| formula | theory | remark | result |
|---|---|---|---|
| Ia-3 Gd2O3(110) on F-43m SiC(110) | r2SCAN+rVV10 with HSE06 band edges | 4f levels left out | valence band offset ΔEv (positive if lower in SiC) -1.81 eV; conduction band offset ΔEc (positive if lower in SiC) 1.36 eV |
| PtTeSe on PtTeS | r2SCAN+rVV10 with HSE06 band edges | - | conduction band offset ΔEc (positive if lower in PtTeS) 0.570 eV |
| InOCl on HfS2 | HSE06 with r2SCAN's spin-orbit shift | - | calculated band gap Eg of HfS₂ 2.01 eV; calculated band gap Eg of InOCl 4.25 eV |
| ZrSSe on WSeTe | r2SCAN+rVV10 with HSE06 band edges | unreliable, as it has next to no gap; this method failed a lab check: barrier for holes | valence band offset ΔEv (positive if lower in ZrSSe) 1.26 eV |
| Fm-3m Pt(100) on P4/nmm NdSF(001) | r2SCAN+rVV10 with HSE06 band edges | this method failed a lab check: a barrier's change between two metals on one substrate; 4f levels left out | Ec − EF at the interface -0.0284 eV; EF − Ev at the interface 2.08 eV |
| NbSe₂/ML GeS | r2SCAN+rVV10 with HSE06 band edges | this method failed a lab check: a barrier's change between two contacts, against spectra | Ec − EF at the interface 2.13 eV; EF − Ev at the interface 0.265 eV |
| orthorhombic zinc germanium nitride | r2SCAN | - | net magnetic moment μ 0.0 μ_B/atom |
| P63/mmc Re(10-10) on Pnma GeSe(100) | r2SCAN+rVV10 | this method failed a lab check: work of separation | ideal work of separation (W_sep) 2.51 J m⁻² |